Simulation summary

r²SCAN+rVV10 predicts that Hf2FePtSb2 (space group I-42d) has a formation energy per atom of -0.75 eV per atom.
mBEEF predicts that Mg2HfZn3 (space group P4/mmm) (remark: doubtful: it includes the strain energy of another functional's geometry) has a formation energy per atom of -0.17 eV per atom.
DFT-PBEsol predicts that IrCu2Al4 (space group Cmmm) has a formation energy per atom of -0.48 eV per atom.
DFT-PBEsol gives V2WB6 (space group P6/mmm) a formation energy per atom of -0.58 eV per atom.
DFT-PBEsol gives Ti4GeN3 (space group P63/mmc) a formation energy per atom of -1.65 eV per atom.
DFT-HSE06 predicts that Ba2Cu2BiS5 (space group C2/m) (remark: doubtful: it includes the strain energy of another functional's geometry) has a formation energy per atom of -1.11 eV per atom.
DFT-r2SCAN predicts that ordered Mg0.25Hg0.25Zn0.5Se (space group I-4) has a formation energy per atom of -0.84 eV per atom.
PET-MAD-S 1.6+D3(BJ) (machine-learned potential) gives a freestanding sheet of ordered In0.5Ga0.5S0.75Se0.25 (space group Cm) (1-layer slab) a formation energy per atom of -0.69 eV per atom.
DFT-PBEsol predicts that YCo4Sn6 (space group I-42m) has a formation energy per atom of -0.33 eV per atom.
vdW-DF-cx predicts that CdSnAsSb (space group I212121) (remark: doubtful: it includes the strain energy of another functional's geometry) has a formation energy per atom of 0.01 eV per atom.
DFT-PBEsol gives Ca2PF (space group Pmmn) a formation energy per atom of -2.19 eV per atom.
rev-vdW-DF2 predicts that Li2PdI6 (space group P-31m) has a formation energy per atom of -0.94 eV per atom.